DFT results

[rVV10] GdFeO3 [Pnma]: Gd spin moment = 6.78 μB, Fe spin moment = 3.49 μB